| Formula | System | Theory | Remark | O 1s BE (vs. E<sub>vac</sub> of the adsorbate-free surface, one-point calibration to experiment) [eV] | ΔBE(O 1s) vs. the substrate peak [eV] |
|---|---|---|---|---|---|
| silanol-terminated SiO<sub>2</sub> (α-cristobalite, (101) face) with 4.9 single ≡Si–OH sites per nm² | surface O atom (bonded to Si, and to Al of the adsorbate; 0.3 Å below the adsorbate-free surface's top heavy atom) beside the adsorbed product of the step O-AlMe(OiPr)* + H2O → O-Al(OH)(OiPr)* + CH4 (earlier: AlMe2(OiPr) monomer binds at O-H and loses Me as CH4), adsorbate coverage of 0.61 per nm² | HSE06 ΔSCF on r²SCAN+rVV10 geometries | its lab check passed, but had no case like this; the product may have lower forms | 536.90 | -1.05 |